Calculated properties

SCAN+rVV10 run on monoclinic CdCu2SiSe2Te2 (C2) finished: mean electron effective mass = 0.09 m_e
AM05 run on Ga2BP3 (I-4m2), on the lattice of Al2BP3 finished: mean electron effective mass = 0.34 m_e
SCAN run on Pb3HgSnS5 (R3m) (remark: doubtful) finished: mean electron effective mass = 0.23 m_e
HSE06+D3(BJ) run on triclinic H2GaBr5 (P1) finished: mean electron effective mass = 0.63 m_e
r²SCAN run on MgCdZn2Te4 (R3m) finished: mean electron effective mass = 0.12 m_e
r²SCAN run on triclinic Sn3Ba4GeO12 (P1) finished: mean electron effective mass = 0.48 m_e
HSE run on LaBr2Cl (Cmcm) finished: mean electron effective mass = 2.11 m_e
SCAN run on monoclinic Hf2Sc2O7 (C2/m) finished: mean electron effective mass = 0.59 m_e
r2SCAN+SOC run on SrSbS2Cl (C2/m) (remark: doubtful) finished: mean electron effective mass = 0.43 m_e
r²SCAN run on tetragonal Sr2SbH (P4/nmm) finished: mean electron effective mass = 0.52 m_e
GGA-PBEsol run on cubic AuSrBaP (F-43m) finished: mean electron effective mass = 0.13 m_e
r²SCAN run on NaIn2GaCl4 (P2/m) finished: mean electron effective mass = 0.39 m_e
r²SCAN run on orthorhombic CdPb3Te2S2 (Pmmm) (remark: doubtful) finished: mean electron effective mass = 0.33 m_e
GGA-PBEsol run on rhombohedral Ga7P5As2 (R3m) finished: mean electron effective mass = 0.19 m_e
HISS run on orthorhombic CaKCsBrI3 (Imm2) finished: mean electron effective mass = 0.36 m_e
GGA-PBEsol run on tetragonal SnCdBeSiP4 (I-4) finished: mean electron effective mass = 0.29 m_e
WC run on orthorhombic Al4NP2As (Pmm2) (remark: doubtful) finished: mean electron effective mass = 0.21 m_e
EV93 run on tetragonal PtNaPO4 (I4/mcm) (remark: doubtful) finished: mean electron effective mass = 2.20 m_e
r²SCAN run on orthorhombic CdSr2P2 (Cmc2_1) finished: mean electron effective mass = 0.19 m_e
r²SCAN run on Be4IrAl (F-43m) finished: mean electron effective mass = 0.20 m_e
DFT-LDA run on monoclinic RbKI2O6 (Pm) finished: mean electron effective mass = 0.51 m_e
GGA-PBEsol run on B7N4P3 (I-4m2) finished: mean electron effective mass = 0.32 m_e
WC run on rhombohedral Cs2SN2 (R-3m) finished: mean electron effective mass = 0.96 m_e
r²SCAN run on orthorhombic Hg3MgSe2Te2 (Cmm2) (remark: doubtful: the gap is so narrow that the bands may be inverted) finished: mean electron effective mass = 0.03 m_e